First-principles data

Compound	Space group	Functional	Remark	ΔE$_{mix}$ vs. I4/mmm TaNb$_{2}$Mo$_{5}$ and I4/mmm TaTi$_{2}$Mo$_{5}$ [meV per atom]
orthorhombic Ta$_{2}$Ti$_{3}$NbMo$_{10}$	#38	r2SCAN+SOC	doubtful: it includes the strain energy of another functional's geometry	-5.417